Calculated properties

## Ba1 O6 Pb1 Zr2 [Pmm2, orthorhombic]
MACE-MPA-0 (machine-learned potential) results
V/N: 15.3 Å³ per atom